With DFT-r2SCAN, we obtain for NiOsO4 in No. 65 (temperature: 300) a Γ_4ph/Γ_total of heat-carrying phonons at 300 K (r2SCAN, BTE) of 2.7 % and a mean free path above which phonons carry half of the heat at 300 K (Boltzmann transport, r²SCAN) of 49.7 nm.

With DFT-r2SCAN, we obtain for Y4GeS3 in No. 166 (temperature: 300) a Γ_4ph/Γ_total of heat-carrying phonons at 300 K (r2SCAN, BTE) of 8.5 % and a mean free path above which phonons carry half of the heat at 300 K (Boltzmann transport, r²SCAN) of 64.4 nm.